Computed values

We ran r2SCAN+rVV10 on trimethylchlorosilane (TMCS) adsorbed on clean Ag(111) (molecular adsorption, coverage 0.87 nm⁻²) and found that its shortest bond from adsorbate Cl to surface Ag is 2.93 Å and its largest change in Si-Cl bond length on adsorption is 0.027 Å.